Calculated properties

[DFT-r2SCAN] cubic MnCr3Pt12 (space group Im-3m, #229): bulk modulus = 237 GPa
[MGGAC] hexagonal Cu6CoNi (space group P-6m2, #187): density of states within about 0.2 eV of the Fermi level = 0.446 states/eV per atom, largest spin moment on one atom = 1.979 μB